Bi2Sb2Te3 (11-20) (space group R-3m, No. 166), d_slab = 8.7 Å by DFT-r2SCAN => E_vac − E_VBM 4.48 eV
Sr2Ir4GeSb3 (space group P-4m2, No. 115), neutral vacant Sb site (4-fold site), pure-element reservoirs, 30-atom supercell by DFT-r2SCAN => defect formation energy 1.88 eV
barium strontium lutetium oxide BaSr2Lu4O9 (space group R32, No. 155) by DFT-HSE06 => calculated bandgap energy 4.79 eV
lanthanum manganese iridium silicide La2MnIr3Si4 (space group P-4m2, No. 115), neutral antisite Mn on the La sublattice, pure-element reservoirs, 30-atom supercell by DFT-r2SCAN => defect formation energy 3.08 eV
intermetallic La2Ir5Ni5 (space group Pmmm, No. 47), Ag substituting for Ir (next to 4 Ir and 4 Ni), doped with 10% silver by HSE03 => average DOS within approximately ±0.4 eV of the Fermi level 0.625 states/eV per atom
vanadium molybdenum tungsten oxide V2MoWO10 (space group P-4, No. 81) by DFT-r2SCAN => calculated bandgap energy 0.39 eV
intermetallic Ru3Ir2Co (space group P-3m1, No. 164) by r2SCAN+rVV10 => net magnetization 0.40 Bohr magnetons per atom
La6SiP2S3 (space group C2/m, No. 12) by DFT-HSE06 => average DOS within approximately ±0.4 eV of the Fermi level 0.270 states/eV per atom
YRh3Cu2 (space group P6/mmm), neutral Cu-on-Rh antisite, 36-atom cell by r2SCAN+rVV10 => average DOS within approximately ±0.4 eV of the Fermi level 0.826 states/eV per atom
intermetallic HfZrTi6Mn4 (space group I4/mmm, No. 139) by PET-OMat-S (machine-learned potential) => G_Hill 37.71 GPa, E_VRH 102.7 GPa, highest zone-center phonon frequency of the computed cell 310.5 1/cm, energy of mixing ΔE_mix (reference states: ZrTi3Mn2 and HfTi3Mn2, both in space group P4/mmm) 0.346 meV per atom, Poisson's ratio (Hill) 0.362, longitudinal wave velocity of the polycrystalline aggregate 5.005 km/s
distorted perovskite SrHfS3 (100), d_slab = 3.5 Å by DFT-r2SCAN => electron affinity (EA) 4.44 eV
cesium lithium lead selenide CsLiPbSe2, (001) surface slab, about 10 Å thick, orientation given in the ordered crystal's axes, with thallium in place of the outermost cesium by DFT (LDA) => E_vac − E_VBM 4.95 eV
Zr3TiN4 (space group P-1), O substituting for N (next to 1 Ti and 5 Zr), 1 in 16 by DFT-r2SCAN => cell parameter a 3.189 angstrom, unit cell dimension b 5.521 angstrom, c lattice constant 5.530 angstrom, ⟨d_NN⟩ (dopant site, 6-fold coordination) 2.340 angstrom, change in average atomic volume 0.080 %
strontium yttrium fluoride SrY2F8 (space group C2, No. 5), (001) surface plane, d_slab = 10.3 Å by TM (remark: doubtful: it includes the strain energy of another functional's geometry) => surface energy γ 0.75 J m⁻²
BiIn2Sb3Te9 (space group Cm, No. 8), nanosheet, 1L by r2SCAN+D3(BJ)-ATM => calculated bandgap energy 0.36 eV
intermetallic SrLa3Zn2 (space group P4/mmm, No. 123) by DFT-HSE06 => average DOS within approximately ±0.4 eV of the Fermi level 0.884 states/eV per atom
Pd2SnTe3Se3 (space group Cm, No. 8), neutral vacant Te site (5-fold site), 27-atom supercell by HISS => average DOS within approximately ±0.4 eV of the Fermi level 0.314 states/eV per atom
intermetallic MnFe4Ni2Ga (space group Amm2, No. 38) by DFT-r2SCAN (remark: doubtful) => E_f -0.03 eV atom⁻¹
intermetallic LuMn4Al8 (space group C2/m, No. 12), Pb substituting for Al (14-fold site), 1 of 16 replaced by DFT-HSE06 => average DOS within approximately ±0.4 eV of the Fermi level 0.283 states/eV per atom
Sc6AlN7 (space group C2/m) by SevenNet-l3i5+D3(BJ) (machine-learned potential) => bulk elastic modulus 216 GPa
actinium platinum iodide AcPtI, nanosheet by GAM => calculated widest DOS gap near the Fermi level E_F 0.519 eV, calculated HOMO-LUMO gap 0.519 eV
vanadium sulfide V5S4 (space group I4/m, No. 87), Ru substituting for vanadium (7-fold site), doped with 20% ruthenium by DFT-r2SCAN => cell parameter a 8.863 angstrom, c lattice constant 3.272 angstrom, ⟨d_NN⟩ (dopant site, 7-fold coordination) 2.487 angstrom, change in average atomic volume 1.708 %
beta-Nb2C (space group P-31m, No. 162) by DFT-HSE06 => average DOS within approximately ±0.4 eV of the Fermi level 0.328 states/eV per atom
intermetallic ZrTi3Au4 (space group P4mm, No. 99), neutral O in an interstitial position, pure-element reservoirs, 32-atom supercell by DFT-r2SCAN => defect formation energy -4.73 eV
PtAu3In2 (space group C2/m) by DFT-r2SCAN => minimum nearest-neighbour distance 2.713 angstrom
intermetallic Ru2CoCu (space group P-6m2, No. 187) by DFT-HSE06 => average DOS within approximately ±0.2 eV of the Fermi level 0.597 states/eV per atom, spin polarization near E_F 11.74 %, highest spin moment of any atom 2.258 μB
KZrSe2F (space group P21/m, No. 11), I substituting for Se (5-fold site), 1 of 16 replaced by DFT-PBEsol => substitutional energy 0.02 eV
intermetallic Sr2Ca2Mg (110) (space group I4/mmm, No. 139), d_slab = 14.7 Å by DFT-HSE06 => average DOS within approximately ±0.2 eV of the Fermi level 0.824 states/eV per atom
ScZrIrAg (space group F-43m), neutral Zr vacancy, 32-atom cell, from the pure elements by DFT-PBEsol => defect formation energy 1.24 eV
AuAg2In (space group I4/mmm), (100) surface, 4.1 Å film by DFT-PBEsol (remark: doubtful) => average DOS within approximately ±0.2 eV of the Fermi level 0.256 states/eV per atom
lead tin sulfide PbSn3S4 (space group Pm, No. 6) by SOGGA => m_e* 0.21 m_e
triclinic CaGe2O5, C substituting for Ge (site 3 of 3), 1 of 8 replaced by MS-B86bl => calculated widest DOS gap near the Fermi level E_F 3.183 eV, calculated HOMO-LUMO gap 3.183 eV